{"formula": "fluorinated anatase TiO2(001), with 4.7 terminal F per nm²", "case": "etch step HF(g) → F (on 1 Ti) + H (on 1 O) (HF splitting its H-F bond, starting over Ti and O), surface unit cell of 1.28 nm²", "xc": "RPBE//r²SCAN+rVV10", "remark": "not checked against measurements; other bonds change too", "net energy change ΔE from infinitely separated reactants to the lowest-energy product structure found for the same dissociation (whether or not bonded as in the equation) [eV]": -0.31}
{"formula": "amorphous Si3N4 with 4.3 NH2 and 4.3 NH per nm²", "case": "C atom (in C6H10; bonded to 2 C, and to Si of the surface) of reacted 3-hexyne (inserted into a surface Si-N bond), coverage 0.86 per nm²", "xc": "r²SCAN ΔSCF on r²SCAN+rVV10 geometries", "remark": "not checked against measurements; one small patch, and a learned potential made the glass; the surface is metastable, as it has a lower form; other products may be lower", "core-level C 1s binding-energy shift (relative to C bonded to 2 C in gaseous hexyne) [eV]": -2.85, "initial-state part of the C 1s shift (relative to C bonded to 2 C in gaseous hexyne) [eV]": -0.98, "final-state (screening) part of the C 1s shift (relative to C bonded to 2 C in gaseous hexyne) [eV]": -1.87}
{"formula": "Si dangling bond back-bonded to three C atoms near the interface of SiO2 on the polar faces of 4H-SiC (model 3)", "case": "0.7 Å into the 4H-SiC from interface 1, the Si face, (0001), of 4H-SiC against SiO2, Fermi level at the VBM of 4H-SiC, against H2 molecules", "xc": "HISS", "remark": "one site in one model; not checked against measurements", "defect formation energy at charge +1, measured from the H-passivated configuration of the site [eV]": -0.14, "defect formation energy at charge 0, measured from the H-passivated configuration of the site [eV]": 1.68, "defect formation energy at charge -1, measured from the H-passivated configuration of the site [eV]": 4.99}
{"formula": "clean (110) facet of rutile-structured SnO2", "case": "ligand transfer O* + CCl4 → O-CCl3* + Cl*, which hands Cl to a top Sn atom (originally bonded to 5 O), surface unit cell of 1.29 nm²", "xc": "r²SCAN+rVV10", "remark": "not checked against measurements; other bonds change too; sensitive to the slab's thickness; the saddle covers only part of the step; the saddle may be that of another motion", "Ea,rev [eV]": 3.17}
{"formula": "cubic InP (indium monophosphide)", "sg": "F-43m, no. 216", "case": "fully relaxed (111)[-1-12] shear deformation", "xc": "r2SCAN meta-GGA", "Cauchy shear stress τ under 21% shear deformation [GPa]": 6.85, "Cauchy shear stress τ under 24.5% shear deformation [GPa]": 7.86, "Cauchy shear stress τ under 28% shear deformation [GPa]": 8.56}
{"formula": "Al(CH3CH(CH2)CH3)2Cl* → Al(CH3CH(CH2)CH3)Cl* + CH3CH(CH2)CH3* on the Al-terminated RuAl(100) surface", "xc": "r²SCAN+rVV10//rev-vdW-DF2", "remark": "the same calculation in rev-vdW-DF2 missed its lab check", "activation barrier relative to the adsorbed reactant [eV]": 1.09, "transition-state energy relative to the gas-phase reactant [eV]": -1.08}
{"formula": "an O vacancy with added H near the interface of SiO2 on the polar faces of GaN", "case": "0.7 Å into the amorphous SiO2 from interface 1, the Ga face, (0001), of GaN against SiO2", "xc": "r2SCAN meta-GGA", "remark": "one site in one model; a metastable level in HSE06; the same calculation in HSE06 missed its lab check", "ε(+1/0) − E_VBM, GaN [eV]": 2.13}
{"formula": "gas-phase reaction LaCp3(NHMe2) → LaCp3 + HNMe2", "xc": "CCSD(T)//PBE0-D3(BJ)", "remark": "not checked against measurements", "bond dissociation enthalpy at 298 K [kJ mol⁻¹]": 88.3}
{"formula": "N at the (11-21)[1-100] symmetric tilt grain boundary in hcp Ru", "case": "interstitial, 4.77 solute atoms per nm²", "xc": "LAK + Landauer transport", "remark": "the same calculation in r2SCAN missed its lab check on pure metals' clean boundaries; the solute changed the boundary's structure; may not be converged", "solute-induced increase in specific grain boundary resistance [fΩ m²]": 0.159, "RA product [fΩ m²]": 0.557, "mean electron reflectance [%]": 46.7, "specific Landauer conductance (per unit area) [×10¹⁵ S/m²]": 0.8386}
{"formula": "polar o-phase (Pca21) HfO2 (101) film with 8 layers of metal ions and vacuum on both sides", "case": "polar axis [001], NH occupying surface O sites at a coverage of 3 per 36 Å² on each face", "xc": "HSE06 on r²SCAN+rVV10 geometries", "remark": "not checked against measurements; it may have no barrier to the lower form; sensitive to the arrangement of H; only metastable; the k-mesh can miss a band edge", "electron affinity χ of the positively poled surface, referenced to the bulk conduction band minimum [eV]": -0.47, "electron affinity from the bulk CBM at the negative polar surface [eV]": 1.50}
{"formula": "bare TiN(100)", "case": "reaction RuCp2 → C10H9Ru* + H* (by C-H scission, on the surface's metal atoms; RuCp2 = bis(cyclopentadienyl)ruthenium) at a full inhibitor layer of acetic acid (bound by AcOH → C2H3O2* + ½ H2; 5.6 per nm²), less one molecule per cell,, 1.78 nm² cell, gas at 10 Pa", "xc": "transition-state theory on rev-vdW-DF2//r²SCAN+rVV10", "remark": "not checked against measurements; assumes that the H is carried off; from a constrained structure, not a true saddle; other bonds change too; with estimated vibrations", "log10 of the net turnover frequency in s⁻¹ at 150 °C, neglecting competing reactions": -7.6, "log10 of the net turnover frequency in s⁻¹ at 250 °C, neglecting competing reactions": -5.9, "log10 of the net turnover frequency in s⁻¹ at 350 °C, neglecting competing reactions": -4.7}
{"formula": "InGaZnO4 (amorphous, low density, 5.24 g/cm³)", "case": "O atom (neighbours Ga at 1.85 Å (which has 4 O), Ga at 1.85 Å (3 O), In at 2.25 Å (6 O), In at 2.47 Å (6 O); 2.79 Å from the defect) at an O vacancy holding two H (charge 0; as two H on metals; the missing O was bonded to 2 Ga and 1 Zn; nearest metals Ga at 1.9 Å, Zn at 2.1 Å, Ga at 2.2 Å, In at 3.4 Å and Ga at 3.7 Å)", "xc": "r2SCAN meta-GGA", "remark": "not checked against measurements; a learned potential made the glass; with the core hole its sign may differ", "initial-state O 1s core-level binding energy shift relative to the O average in the defect-free film [eV]": -0.07, "O 1s binding energy shift without final-state effects, relative to the same atom in the absence of the defect [eV]": -0.27}
{"formula": "the aqueous cleavage of the Si-B bond of SiH2(OH)-BH3⁻ (a cluster model of boron-doped silicon) by water", "case": "3 further explicit waters, in pure water, direct path with no adduct", "xc": "ωB97M-V/SMD//B3LYP-D4", "remark": "this method missed its lab check", "relative Gibbs energy of the pre-reactive complex (25 °C, separated reactants as zero) [kJ mol⁻¹]": 15.8, "G_rel of the first TS (H transfer) at 25 °C, referenced to the free reactants [kJ mol⁻¹]": 146.5, "Gibbs energy of the uncleaved intermediate referenced to infinitely separated reactants at 25 °C [kJ mol⁻¹]": 43.5, "Gibbs energy of the second transition state relative to the separated reactants (Si-O forms and Si-B breaks, 25 °C) [kJ/mol]": 54.2, "G(product complex) − G(separated reactants) at 25 °C [kJ mol⁻¹]": -81.1}
{"formula": "adsorbate-free Mo(110)", "case": "Ru atom (in C8H10O2Ru; bonded to 6 C, and to 3 Mo of the surface) of the adsorbed product of the step Ru(dmbd)(CO)3 → Ru(dmbd)(CO)2* + CO* (dmbd = 2,3-dimethylbutadiene), areal coverage of 0.89 per square nanometer", "xc": "PBEsol ΔSCF on r²SCAN+rVV10 geometries", "remark": "its lab check passed, but had no case like this; its calibration, in a metal, may not carry over; the product may have lower forms; less sure for a transition metal in a compound", "ruthenium 3d5/2 electron binding energy below the Fermi level after calibration against a single experimental peak [eV]": 280.19}
{"formula": "subsurface interstitial B under the Si-terminated TaSi2(10-12) surface", "case": "1.0 B atoms/nm², most stable site up to 2.15 Å deep", "xc": "BEEF-vdW on rescaled rev-vdW-DF2 geometries", "remark": "the same calculation in rev-vdW-DF2 missed its lab check on pure metals", "incorporation energy of B with μ_B = E(BH3) − 3/2 E(H2) (gas-phase molecules, negative when exothermic) [eV]": -0.51, "energy difference ΔE with respect to B at the surface adsorption site [eV]": 0.31}
{"formula": "H-elimination step cyclo[CCH2CH2CHCCHCH2CH]* → cyclo[CCCH2CH2CCHCH2CH]* + H* on an Ir(111) slab", "xc": "optB88-vdW//rev-vdW-DF2", "remark": "not checked against measurements", "energy change of the surface reaction, each species adsorbed on its own [eV]": -0.24}
{"formula": "a-SiO2 surface with an areal OH density of 4.1 × 10¹⁴ cm⁻²", "case": "reaction O-H* + AlMe3 → O-AlMe2* + CH4 (first ligand exchange), 1.45 nm² surface cell", "xc": "r²SCAN+rVV10", "remark": "one patch of a glass that a learned potential made", "saddle-point distance R(H···C) of the bond formed in the reaction [Å]": 1.45, "saddle-point distance R(Al···O) of the bond formed in the reaction [Å]": 2.98, "saddle-point distance R(O···H) of the bond broken in the reaction [Å]": 1.19, "saddle-point distance R(Al···C) of the bond broken in the reaction [Å]": 2.09, "lower limit on νi of the TS imaginary mode [cm^-1]": 780}
{"formula": "Cl⁻ production by DEA to gas-phase ZrCl2(NH2) with ZrCl(NH2) as the neutral fragment", "xc": "r²SCAN-D4//ωB97X-D3(BJ)", "remark": "not checked against measurements; a ground state's spin is unsure", "0 K thermochemical threshold energy [eV]": 1.87}
{"formula": "gaseous Sn(OH)(dmamp)", "case": "name: (1-dimethylamino-2-methyl-2-propoxo)(hydroxo)tin", "xc": "ωB97X-D3(BJ)", "center-to-ligand d_min(Sn–O) [Å]": 2.009, "longest Sn–O distance from the central atom to a ligand [Å]": 2.027, "Sn–N interatomic distance [Å]": 2.368, "minimum N-Sn-O angle [degrees]": 75, "maximum N-Sn-O angle [degrees]": 83, "angle subtended at Sn by two O atoms [degrees]": 97}
{"formula": "hydroxyl-covered (0001) face of alpha-Al2O3 with 15.3 bridged OH groups/nm²", "case": "band of the O-H stretch of weakly hydrogen-bonded OH bonded to two Al (2 modes per cell) at the reacting site after the step O-H* + SiCl4 → O-SiCl3* + HCl, 1.4 nm² supercell", "xc": "rev-vdW-DF2", "remark": "the product may have lower forms", "average length of the stretching bonds [Å]": 0.970}
{"formula": "antipolar orthorhombic (Pbca) Hf0.5Zr0.5O2 with Al on 3.12% of the cation sites and F on 1.56% of the anion sites", "case": "stress-free, one quasi-random Zr16Hf15AlO63F cell", "xc": "HSE06 on r²SCAN+rVV10 geometries", "remark": "not checked against measurements", "calculated band-gap energy (counting any defect levels) [eV]": 5.58}
{"formula": "N-adsorbed Cu(111) (θ = 1.5 N/nm², initially adsorbate-free surface)", "case": "removal of one surface atom as Cu(g), surface unit cell of 0.66 nm²", "xc": "rev-vdW-DF2//r²SCAN+rVV10", "remark": "not checked against measurements; an upper bound", "lowest removal energy found among the sites, with any ligands supplied by the surface [eV]": 4.27}
{"formula": "single Ru atom adsorbed at an A-type, square-microfaceted step of Ag(111)", "xc": "transition-state theory on PBEsol with r²SCAN+rVV10's prefactor", "remark": "the same calculation in r2SCAN+rVV10 missed its lab check on barriers; the adatom is metastable, as it's lower once it enters or rearranges the surface; the prefactor is assumed, and may be tenfold off; only a scale, as the barrier is under 3 kT", "Γex per path for step descent at 25 °C [s⁻¹]": 2.6e+11, "Γex per path for step descent at 100 °C [s⁻¹]": 3.4e+11, "Γex per path for step descent at 250 °C [s⁻¹]": 4.7e+11, "Γex per path for step descent at 400 °C [s⁻¹]": 5.6e+11}
{"formula": "aqueous cleavage of the Si-O bond of Si(OH)2-O in the ring Si(OH)2O(Si(OH)2O) (a cluster model of strained SiO2) by F⁻", "case": "1 M etchant, 3 more waters treated explicitly, associative channel", "xc": "LC-ωPBE-D3(BJ)/SMD//B3LYP-D4", "remark": "this method missed its lab check", "relative Gibbs energy of the pre-reactive complex (25 °C, separated reactants as zero) [kJ mol⁻¹]": 2.5, "Gibbs free energy of the first transition state (Si-F bond formation) relative to the separated reactants at 25 °C [kJ mol⁻¹]": 27.4, "ΔG(INT) vs. separated reactants (adduct, 25 °C) [kJ mol⁻¹]": -31.9, "ΔG‡(TS2) with respect to the separated reactants for Si–O bond scission at 25 °C [kJ mol⁻¹]": -22.8, "G(product complex) − G(separated reactants) at 25 °C [kJ mol⁻¹]": -61.6}
{"formula": "gas-phase reaction TiCp(OiPr)3 → TiCp(OH)(OiPr)2 + propene", "xc": "r²SCAN-D4//PBE0-D3(BJ)", "remark": "not checked against measurements", "ΔH_298K for the reaction [kJ mol⁻¹]": 76.5}
{"formula": "Si(110), with one H on each top Si atom", "case": "etch step (*Si)(*SiH)SiF2 + HCl(g) → (*SiH)SiClF2 + *SiH (HCl breaking the Si-Si back bond; once the site has reacted with 1 HF), 1.25 nm² cell", "xc": "r²SCAN+rVV10", "Si-Cl distance at the transition state (a bond that the reaction forms) [Å]": 2.52, "Si-H distance at the transition state (a bond that the reaction forms) [Å]": 2.05, "chlorine–hydrogen separation in the transition state for the bond that breaks [Å]": 1.44, "scissile Si–Si bond length in the transition-state geometry [Å]": 2.90, "lower limit on the imaginary-mode frequency νi at the saddle point [cm^-1]": 457}
{"formula": "isolated neutral Ca–Tc atom pair", "case": "pair energy minus the sum of the isolated-atom energies, lowest state found", "xc": "scalar-relativistic r²SCAN", "remark": "not checked against measurements", "interaction energy ΔE_int at 0.6 Å [eV]": 868.0, "interaction energy ΔE_int at 0.7 Å [eV]": 519.4, "interaction energy ΔE_int at 0.8 Å [eV]": 306.0}
{"formula": "gas-phase reaction InF2Cl → InFCl + F", "xc": "CCSD(T)//PBE0-D3(BJ)", "remark": "not checked against measurements", "bond dissociation enthalpy at 298 K [kJ mol⁻¹]": 431.1}
{"formula": "CO adsorbed on the clean Si-Co-Si-terminated CoSi2(111) surface", "case": "adsorbed without dissociation, 0.91/nm²", "xc": "vdW-DF2", "remark": "not checked against measurements", "electronic adsorption energy ΔE_ads, exothermic negative [eV]": -1.09}
{"formula": "bixbyite indium sesquioxide", "case": "zinc-vacancy pair (Zn_{In}–V_{In}), charge -1, spin 1/2, on the In site with 6 O at a mean 2.18 Å and the In site with 6 O at a mean 2.19 Å, about C1 symmetry, nucleus: O with 1 O at 1.31 Å and 1 In at 2.35 Å, 1.31 Å from the atom with the most spin", "xc": "HSE06 hybrid DFT", "¹⁷O A-tensor eigenvalue of smallest magnitude [MHz]": 27.4, "intermediate-magnitude principal value of the ¹⁷O hyperfine tensor [MHz]": 32.8, "oxygen-17 hyperfine interaction tensor eigenvalue farthest from zero [MHz]": -191, "core spin-polarisation contribution to A_iso(¹⁷O) [MHz]": 61.0}
{"formula": "amorphous indium gallium zinc oxide with an atomic ratio of In:Ga:Zn = 1:3:6", "case": "Ga atom (bonded to 4 O; 3.88 Å from the defect) at interstitial H (charge -1; as H on metal; nearest metals Zn at 1.6 Å, Zn at 1.7 Å, Zn at 2.7 Å, Zn at 3.0 Å and Zn at 3.0 Å)", "xc": "r2SCAN meta-GGA", "remark": "such values missed their lab check; a learned potential made the glass; usually not the lowest form at this charge", "⁷¹Ga quadrupolar coupling constant C_Q [MHz]": 22.0, "EFG asymmetry parameter η": 0.24}
{"formula": "fluorinated wurtzite ZnO(10-10), with 11.9 F per nm²", "case": "reaction Zn(tfac)2* → Zn vacancy + Zn(tfac)2(g) (tfac = trifluoroacetylacetonate) at a top Zn atom (originally bonded to 4 F and 1 O), 1.34 nm² cell", "xc": "r²SCAN+rVV10", "remark": "not checked against measurements; the surface is metastable, as it has a lower form", "etch product desorption energy [eV]": 2.63}